| crystal | system | functional | remark | result |
|---|---|---|---|---|
| bare rutile SnO2(110) | ordered monolayer of the thiol C12H26S (R-SH → RS* + H*, R = dodecyl, H* on a surface anion), 4.66 molecules per nm², 2 per cell | rev-vdW-DF2 | this kind of calculation missed its lab check; sensitive to the slab's thickness; such changes were mostly too negative; the slab's gap closes, so charge may pass between its sides | change in work function after coating, taken as the vacuum-level step with band bending neglected -2.50 eV |
| bare monoclinic HfO2(001) substrate | ordered monolayer of the alcohol C12H26O (R-OH → RO* + H*, R = dodecyl, H* on a surface anion), 3.79 molecules per nm², 1 per cell | r²SCAN+rVV10 on rev-vdW-DF2 geometries | this kind of calculation missed its lab check; such changes were mostly too negative | change in work function after coating, taken as the vacuum-level step with band bending neglected -1.52 eV |
| bare Mo(110) | ordered monolayer of the carboxylic acid C12H24O3 (R-COOH → RCOO* + ½ H2, R = 11-hydroxyundecyl), 3.58 molecules per nm², 1 per cell | rev-vdW-DF2 | this kind of calculation missed its lab check; such changes were mostly too negative; a carboxylate has bent over, and binds through its carbon too | work function shift ΔΦ on coating -0.79 eV |
| clean Ru(0001) single-crystal surface | ordered monolayer of the alcohol C18H38O (R-OH → RO* + ½ H2, R = octadecyl), 5.29 molecules per nm², 1 per cell | r²SCAN+rVV10 on rev-vdW-DF2 geometries | this kind of calculation missed its lab check; such changes were mostly too negative | work function shift ΔΦ on coating -2.10 eV |
| OH-terminated α-cristobalite SiO2(101) (single silanols, 4.9 nm⁻²) | ordered monolayer of the aminosilane C15H35NOSi (O-H* + R-SiMe2(NMe2) → O-SiMe2R* + HNMe2, R = 11-hydroxyundecyl), 2.45 molecules per nm², 2 per cell | r²SCAN+rVV10 on rev-vdW-DF2 geometries | this kind of calculation missed its lab check; such changes were mostly too negative | change in work function after coating, taken as the vacuum-level step with band bending neglected -0.52 eV |
| clean Cu(111) single-crystal surface | ordered monolayer of the alkyne C8H6 (R-C≡CH → RCC* + ½ H2, R = phenyl), 3.64 molecules per nm², 1 per cell | BEEF-vdW on rev-vdW-DF2 geometries | this kind of calculation missed its lab check; such changes were mostly too negative | work function shift ΔΦ on coating -1.43 eV |
| bare monoclinic WO3(001) substrate | ordered monolayer of the carboxylic acid C11H5F17O2 (R-COOH → RCOO* + H*, R = 1H,1H,2H,2H-perfluorodecyl, H* on a surface anion), 1.84 molecules per nm², 1 per cell | rev-vdW-DF2 | this kind of calculation missed its lab check; such changes were mostly too negative; protons moved, so the layer isn't quite the equation's product | change in work function after coating, taken as the vacuum-level step with band bending neglected -1.02 eV |
| clean W(110) single-crystal surface | ordered monolayer of the phosphonic acid C4H11O3P (R-PO(OH)2 → RPO3H* + ½ H2, R = butyl), 4.04 molecules per nm², 2 per cell | BEEF-vdW on rev-vdW-DF2 geometries | this kind of calculation missed its lab check; such changes were mostly too negative | work function shift ΔΦ on coating -2.85 eV |
| bare anatase TiO2(101) slab | ordered monolayer of the carboxylic acid C11H5F17O2 (R-COOH → RCOO* + H*, R = 1H,1H,2H,2H-perfluorodecyl, H* on a surface anion), 3.45 molecules per nm², 2 per cell | BEEF-vdW on rev-vdW-DF2 geometries | this kind of calculation missed its lab check; such changes were mostly too negative | change in work function after coating, taken as the vacuum-level step with band bending neglected 0.65 eV |
| clean Co(0001) single-crystal surface | ordered monolayer of the sulfonic acid C4H10O3S (R-SO3H → RSO3* + ½ H2, R = butyl), 3.17 molecules per nm², 1 per cell | BEEF-vdW on rev-vdW-DF2 geometries | this kind of calculation missed its lab check; such changes were mostly too negative | work function shift ΔΦ on coating -1.95 eV |
| bare TiN(100) | ordered monolayer of the amine C6H7N (R-NH2 → RNH2*, R = phenyl), 3.74 molecules per nm², 1 per cell | optB88-vdW on rev-vdW-DF2 geometries | this kind of calculation missed its lab check; such changes were mostly too negative; noisy by about 0.05 eV | work function shift ΔΦ on coating -1.02 eV |
| unfunctionalized Cu2O(111) | ordered monolayer of the carboxylic acid C7H5F9O2 (R-COOH → RCOO* + H*, R = 1H,1H,2H,2H-perfluorohexyl, H* on a surface anion), 2.15 molecules per nm², 2 per cell | rev-vdW-DF2 | this kind of calculation missed its lab check; such changes were mostly too negative; a non-stoichiometric surface may be more stable; protons moved, so the layer isn't quite the equation's product; includes a rearrangement of the surface | change in work function after coating, taken as the vacuum-level step with band bending neglected -0.44 eV |